With N12, we obtain for Nb2Fe (space group I4/mmm, no. 139) (remark: doubtful: it includes the strain energy of another functional's geometry) a formation energy of 0.00 eV per atom.

Calculations on YbCu4Cd (space group F-43m, no. 216) with rMS-RPBEl (remark: doubtful) yield a density of states within about 0.4 eV of the Fermi level of 0.483 states/eV per atom.

With HSE06 hybrid DFT, we obtain for a Sb atom occupying a Te lattice site (next to 1 Cd and 3 Zn) in ordered Mg0.25Cd0.5Zn0.25Te (space group R3m, no. 160) (substituted fraction x = 1/16) (remark: doubtful: a missing or small moment may come from starting with too little spin, or none) a net spin moment of the cell of 0.000 μB and a largest spin moment on one atom of 0.000 μB.

With SCAN, we obtain for Cs2Rb2RhO4 (space group Cm) an onset of strong absorption (10 per μm) of 2.010 eV, a reflectance at 589 nm of 23.71 %, a refractive index at 589 nm of 2.690, an extinction coefficient at 589 nm of 0.699, a refractive index at 193 nm of 1.907 and an extinction coefficient at 193 nm of 0.857.

With rSCAN, we obtain for a neutral Ni-site vacancy in SrNi2Al9 (space group P6/mmm, no. 191) (24 atoms per supercell) a density of states within about 0.4 eV of the Fermi level of 0.310 states/eV per atom.

With PBEsol+DMFT, we obtain for Fe2CoPt7Ni4 (space group P4mm, no. 99) a largest lasting moment of a d shell in the paramagnet of 2.582 μB and a largest instantaneous moment of a d shell of 2.824 μB.

Calculations on trititanium aluminide(100) (space group I4/mmm, no. 139) (3.9 Å thick film) with GGA-PBEsol yield a density of states within about 0.2 eV of the Fermi level of 1.429 states/eV per atom.

Calculations on Ba2CuGe3 (space group Fmmm, no. 69) with DFT-LDA yield a density of states within about 0.4 eV of the Fermi level of 0.389 states/eV per atom.

With r2SCAN+SOC, we obtain for a neutral Pt-site vacancy (8-fold site) in LaPt4Ni (space group P-31m, no. 162) (pure-element reservoirs, 36-atom supercell) (remark: doubtful: it includes the strain energy of another functional's geometry) a formation energy of 2.24 eV.

With TM, we obtain for a Pt atom occupying a Pd lattice site in Y3Ir2Pd (space group C2/m, no. 12) (substituted fraction x = 1/4) (remark: doubtful: it includes the strain energy of another functional's geometry) a substitution energy of -0.50 eV.

Calculations on TlSbTeO6(11-20) (space group P312, no. 149) (7.9 Å thick film) with SevenNet-0 (machine-learned potential) yield a surface energy of 0.69 J/m².

With HSE06 hybrid DFT, we obtain for a C atom occupying a S lattice site in titanium disulfide (space group I4_1/amd, no. 141) (substituted fraction x = 1/16) (remark: doubtful: it includes the strain energy of another functional's geometry) a substitution energy of 5.16 eV.